Calculated properties

According to HISS+SOC, the (101) surface of TaRh [P4/mmm] (4.6 Å film) has a density of states within about 0.2 eV of the Fermi level of 0.877 states/eV per atom.
At the MS-B86bl level, iron diindium tetraselenide (FeIn2Se4) [I-42m] shows a net moment of 0.57 μB/atom.
At the HSE12s level, the V-Ag-Ga compound V2AgGa [P2_1/m] shows a volume of 14.7 Å³/atom.
According to DFT (PBEsol), Sn substituting for Zr (site 4 of 4) in Zr4VCN4 [Cm] (1 in 12) has a substitution energy of 6.28 eV.
According to DFT (PBEsol), the Ti-Mn-Fe compound Ti5Mn4Fe [P4/mmm] has a net moment of 0.23 μB/atom.
According to DFT-LDA, the (100) surface of WRhPt [I4mm] (5.5 Å film) has a computed band gap of 0.00 eV.
At the DFT-LDA level, a (1 0 1) slab of Sc-Cu-Bi compound Sc2Cu2Bi [P4/mbm] (d_slab = 5.0 Å) shows a density of states within about 0.2 eV of the Fermi level of 0.987 states/eV per atom.
At the DFT (PBEsol) level, ordered Mg0.75Zn0.25SiN2 [C2] (remark: doubtful: it relaxed to a cell whose proportions differ from the given one's by over 8%) shows a volume of 10.5 Å³/atom.
According to optB88-vdW, a substitutional Pt impurity at the Fe site (PtFe) in Ti-Mn-Fe compound Ti3MnFe2 [P4/mmm] (25% Pt doping) has a density of states within about 0.4 eV of the Fermi level of 0.565 states/eV per atom, a net spin moment of the cell of 0.000 μB and a largest spin moment on one atom of 0.000 μB.
According to DFT (PBEsol), a substitutional Bi impurity at the Sb site (BiSb) in magnesium silver antimonide (MgAgSb) [I-4c2] (1 in every 8 substituted) has a lattice constant a of 9.171 Å, a lattice constant c of 12.59 Å, a mean distance from the doped site to its 9 nearest neighbours of 3.057 Å and a change in volume per atom of 0.791 %.
According to DFT-LDA, a (0 0 1) slab of Ni3Ge4 (nickel germanide) [C2/m] (d_slab = 14.0 Å) (remark: doubtful: it includes the strain energy of another functional's geometry) has a surface energy of 1.52 J/m2.
According to DFT (PBEsol), a substitutional Fe impurity at the Al site (FeAl) in TiSi2-type RuAl2 (1 in every 32 substituted) (remark: doubtful: the moment doesn't fit the electron count, so bands are partly filled on this k-mesh) has a computed gap between filled and empty levels of 0.000 eV.
According to PBEsol+DMFT, a substitutional Hf impurity at the Zr site (HfZr) in ZrTiN (zirconium titanium nitride) [Pmmn] (25% Hf doping) has a largest lasting moment of a d shell in the paramagnet of 0.083 μB and a largest instantaneous moment of a d shell of 1.468 μB.
According to PET-OMat-S (machine-learned potential), Hf2BN [Cmcm] has a volume of 12.3 Å³/atom.
Measurements on Ca2Sb2O7 (Imma) find a band gap of 4.02 eV. At the SCAN+rVV10 level, Ca2Sb2O7 [Imma] shows a computed widest gap near the Fermi level of 2.618 eV and a computed gap between filled and empty levels of 2.618 eV.
At the vdW-DF level, VFe2C (vanadium iron carbide) [Pna2_1] (remark: doubtful) shows a density of states within about 0.4 eV of the Fermi level of 0.899 states/eV per atom, a spin polarisation near the Fermi level of -24.70 % and a largest spin moment on one atom of 1.657 μB.
According to HSE06 hybrid DFT, the (11-20) surface of IrCo [P-6m2] (4.0 Å film) (remark: doubtful) has a work function of 4.79 eV.
According to HSE06 hybrid DFT, a (1 0 0) slab of ordered Ga0.2Al0.8As0.2Sb0.8 [Imm2] (d_slab = 8.6 Å) has a surface energy of 0.61 J/m2.
According to MS-PBEl, ordered K0.2Na0.8I [I4/mmm] (remark: doubtful: it includes the strain energy of another functional's geometry) has an energy of formation of -1.39 eV/atom.
At the DFT (PBEsol) level, ordered In0.5Al0.5P0.25As0.75 [Amm2] shows a computed widest gap near the Fermi level of 0.830 eV and a computed gap between filled and empty levels of 0.830 eV.
According to r2SCAN+SOC, a (3 1 1) slab of Pd-In compound Pd3In [Pm-3m] (d_slab = 3.6 Å) (remark: doubtful: it includes the strain energy of another functional's geometry) has a surface energy of 1.55 J/m2.
According to DFT (PBEsol), a (10-10) slab of D019 Ti3In [P6_3/mmc] (d_slab = 5.1 Å) has a density of states within about 0.2 eV of the Fermi level of 1.267 states/eV per atom.
At the DFT-LDA level, a neutral O vacancy defect (VO) (next to 1 Ca and 3 In) in CaIn5O8 (calcium indium oxide) [F-43m] (56-atom simulation cell, with respect to the elemental phases) (remark: doubtful: it includes the strain energy of another functional's geometry) shows a defect formation energy of 4.80 eV.
According to DFT-LDA, a neutral Rh vacancy defect (VRh) (site 3 of 3) in Ir-Rh compound Ir2Rh3 [P-1] (30 atoms per supercell) has a density of states within about 0.4 eV of the Fermi level of 1.184 states/eV per atom.
At the DFT (PBEsol) level, a substitutional Fe impurity at the Ru site (FeRu) in La-Ru compound La3Ru [Pnma] (1 in every 8 substituted) shows a density of states within about 0.4 eV of the Fermi level of 1.151 states/eV per atom.
According to DFT-LDA, Ga3Al3SbP2As3 [Cm] has an energy of mixing from GaAlPAs and GaAlSbAs in the R3m structure of 0.260 meV/atom.
According to HSE06 hybrid DFT, a neutral O interstitial defect (O_i) in Ga6NP5 [C222] (24-atom simulation cell, with respect to the elemental phases) (remark: doubtful: it includes the strain energy of another functional's geometry) has a defect formation energy of -1.10 eV.
At the HSE06 hybrid DFT level, N substituting for As in In3AlP2As2 [Amm2] (1 in 8) shows a substitution energy of 1.30 eV.
According to vdW-DF2, a (1 0 0) slab of Ti2VSi2 (titanium vanadium silicide) [P4/mbm] (d_slab = 12.9 Å) has a net moment of 0.14 μB/atom.
At the SG4 level, a (11-20) film of FrLuS2 (about 8 Å thick (on the ordered crystal's own axes), with Rb for the outermost Fr) shows an electron affinity of 1.89 eV.
At the DFT (PBEsol) level, Sc2TaC2 (scandium tantalum carbide) [C2/c] shows an elastic Debye temperature of 548.4 K.
At the r2SCAN+rVV10 level, a (1 0 0) slab of YCo2AlC (yttrium cobalt aluminum carbide) [Cmcm] (d_slab = 5.7 Å) shows a density of states within about 0.2 eV of the Fermi level of 0.711 states/eV per atom.